DFT results

We ran LAK on ZrSi2 [Cmcm] (-1.5% uniaxial strain along [100]) and found that its calculated band gap is 0.00 eV. When unstrained ZrSi2 (Cmcm) is measured, the band gap is 0 eV (metallic, no gap).